First-principles data

r2SCAN+rVV10 predicts that pyridine adsorbed on bare amorphous Al2O3 (coverage 0.90 per nm², intact) (remark: one small patch, and a learned potential made the glass; a bond of the surface opens) has a min. d(N–Al), adsorbate N to surface Al of 2.00 angstrom and a largest Δr(C–N) upon adsorption of 0.014 angstrom.
rev-vdW-DF2 predicts that adsorbed CH₃N(CH₃)CH₂CH₂N on Al-terminated Ni₂Al₃(10-11) has a minimum bond length from adsorbed-species nitrogen to surface aluminum of 1.94 angstrom, a maximum C-N bond length within the adsorbate of 1.49 angstrom and an adsorbate C–C bond length of 1.52 angstrom.